Within r2SCAN on HSE06 geometries, Au on Si's site in 4H-SiC [P63mc] (4H polytype, charge +1, spin 1, on the hexagonal site of Si, about Cs symmetry, nucleus: Au with 4 C at 2.09 to 2.14 Å, part of the defect, 2.14 Å from the atom with the most spin) (remark: the ground state is unsure) is found to have a net spin on the atom (in its Voronoi cell) of 0.380 electrons.